crystal	case	theory	remark	²H quadrupole coupling constant C_Q [MHz]	quadrupolar asymmetry parameter η$_{Q}$
low-density amorphous InGaZnO$_{4}$ (5.24 g/cm³)	H atom (neighbours Ga at 1.62 Å (which has 3 O), In at 2.29 Å (5 O); nearest O at 2.75 and 2.79 Å) at an O vacancy holding two H (charge +2; as one H on metal and a hydroxyl; the missing O was bonded to 2 In and 1 Ga; nearest metals Ga at 1.8 Å, In at 2.3 Å, In at 2.4 Å, Ga at 3.2 Å and In at 3.4 Å)	HSE06 on r2SCAN geometries	such values missed their lab check, which had only other elements; a learned potential made the glass	0.067	0.07